DFT (r2SCAN) run on tetragonal Mo5NbTa2 (space group I4/mmm, tetragonal) finished: lattice constant a = 4.524 Å, lattice constant c = 12.81 Å
r2SCAN+D3(BJ) run on HfSn3S4Se4 (space group P1), Cl substituting for S (site 1 of 3), 1 in 12 finished: lattice constant a = 6.524 Å, lattice constant b = 7.204 Å, lattice constant c = 7.186 Å, mean distance from the doped site to its 3 nearest neighbours = 2.807 Å, change in volume per atom = 1.140 %
DFT (PBEsol) run on monoclinic gadolinium pyrogermanate (space group C2/m, monoclinic), nitrogen-on-oxygen substitution (site 3 of 3), 1 out of 21 finished: lattice constant a = 7.095 Å, lattice constant b = 9.212 Å, lattice constant c = 4.949 Å, mean distance from the doped site to its nearest neighbour = 1.814 Å, change in volume per atom = -0.123 %
r2SCAN+D3(BJ) run on orthorhombic MoS4Ta (space group Pmma, orthorhombic) finished: lattice constant a = 12.20 Å, lattice constant b = 3.258 Å, lattice constant c = 5.648 Å, density = 5.992 g/cm³, mean distance to the nearest neighbour = 2.422 Å, mean distance from Mo to its 6 nearest neighbours = 2.419 Å
DFT (r2SCAN) run on Ca2Au4Zn3Ga (space group C222) finished: lattice constant a = 5.995 Å, lattice constant b = 6.031 Å, lattice constant c = 11.07 Å
DFT (r2SCAN) run on Nb2Ni (space group C2/m) finished: lattice constant a = 4.190 Å, lattice constant b = 3.557 Å, lattice constant c = 6.539 Å, density = 8.797 g/cm³, mean distance to the nearest neighbour = 2.610 Å, mean distance from Ni to its 12 nearest neighbours = 2.731 Å
DFT (r2SCAN) run on MnCo4Ga3 (space group R-3m) finished: lattice constant a = 4.034 Å, lattice constant c = 19.81 Å
DFT (r2SCAN) run on antifluorite magnesium germanide (space group Fm-3m, cubic), iridium-on-magnesium substitution, 1 out of 32 finished: lattice constant a = 6.342 Å, mean distance from the doped site to its 4 nearest neighbours = 2.663 Å, change in volume per atom = -1.186 %
DFT (r2SCAN) run on monoclinic hafnium oxide, magnesium-on-hafnium substitution, 12.5% Mg-doped finished: lattice constant a = 5.197 Å, lattice constant b = 5.129 Å, lattice constant c = 5.247 Å, mean distance from the doped site to its 7 nearest neighbours = 2.176 Å, change in volume per atom = -0.444 %
DFT (r2SCAN) run on monoclinic AgRbSe2Zn (space group C2/m, monoclinic), nickel-on-silver substitution, 1 out of 6 finished: lattice constant a = 6.009 Å, lattice constant b = 13.99 Å, lattice constant c = 6.559 Å, mean distance from the doped site to its 2 nearest neighbours = 2.287 Å, change in volume per atom = -1.602 %
DFT (r2SCAN) run on hexagonal GaN2SZr4 (space group P-6m2, hexagonal) finished: lattice constant a = 3.328 Å, lattice constant c = 12.96 Å
DFT (r2SCAN) run on rhombohedral CuGaO6Sn2 (space group R3, rhombohedral) finished: lattice constant a = 5.322 Å, lattice constant c = 13.89 Å
DFT (PBEsol) run on monoclinic Cl6HfHg3S2 (space group P2_1/c, monoclinic), tellurium-on-chlorine substitution (site 2 of 3), 1 out of 24 finished: lattice constant a = 6.875 Å, lattice constant b = 7.541 Å, lattice constant c = 12.90 Å, change in volume per atom = 0.866 %
hybrid DFT (HSE06) run on wurtzite-stannite copper zinc silicon selenide, germanium-on-zinc substitution, 1 out of 4 finished: lattice constant a = 8.012 Å, lattice constant b = 6.773 Å, lattice constant c = 6.459 Å, mean distance from the doped site to its 4 nearest neighbours = 2.683 Å, change in volume per atom = 1.758 %
DFT (r2SCAN) run on trigonal C5Nb2Si2Zr (space group P3m1, trigonal), tin-on-carbon substitution (next to 4 Nb), 1 out of 20 finished: lattice constant a = 3.281 Å, lattice constant c = 14.36 Å, mean distance from the doped site to its 4 nearest neighbours = 2.673 Å, change in volume per atom = 2.576 %
DFT (r2SCAN) run on α′-Ag3In (space group Pm-3m), Ga substituting for In, 1 in 8 finished: lattice constant a = 4.172 Å, mean distance from the doped site to its 12 nearest neighbours = 2.912 Å, change in volume per atom = -0.919 %
DFT (PBEsol) run on cubic double perovskite strontium aluminum niobate, tantalum-on-niobium substitution, 1 out of 4 finished: lattice constant a = 7.766 Å, mean distance from the doped site to its 6 nearest neighbours = 1.977 Å, change in volume per atom = 0.040 %
hybrid DFT (HSE06) run on tetragonal GeN4SiZn2 (space group I-42m, tetragonal) finished: lattice constant a = 4.307 Å, lattice constant c = 9.251 Å
r2SCAN+D3(BJ) run on trigonal Hf3Se3Te5Zr (space group P3m1, trigonal), iodine-on-tellurium substitution (site 1 of 5), 1 out of 20 finished: lattice constant a = 3.891 Å, lattice constant c = 26.33 Å, mean distance from the doped site to its 3 nearest neighbours = 2.990 Å, change in volume per atom = -0.062 %
DFT (r2SCAN) run on trigonal Al2C2CrTa3 (space group P3m1, trigonal) finished: lattice constant a = 3.036 Å, lattice constant c = 13.52 Å
DFT (r2SCAN) run on Y5ScSb6 (space group C2/m) finished: lattice constant a = 7.541 Å, lattice constant b = 13.06 Å, lattice constant c = 7.547 Å
r2SCAN+D3(BJ) run on BiSbTe3 (space group Pmn21), Pb substituting for Bi (6-fold site), 1 in 8 finished: lattice constant a = 4.287 Å, lattice constant b = 13.17 Å, lattice constant c = 12.12 Å, mean distance from the doped site to its 6 nearest neighbours = 3.227 Å, change in volume per atom = -0.244 %
DFT (r2SCAN) run on orthorhombic GeSi5 (space group Amm2, orthorhombic) finished: lattice constant a = 6.376 Å, lattice constant b = 3.860 Å, lattice constant c = 20.03 Å
DFT (r2SCAN) run on monoclinic CaRb2S4Zn2 (space group C2/m, monoclinic), aluminum-on-zinc substitution, 1 out of 8 finished: lattice constant a = 15.28 Å, lattice constant b = 4.071 Å, lattice constant c = 7.787 Å, mean distance from the doped site to its 4 nearest neighbours = 2.287 Å, change in volume per atom = 1.149 %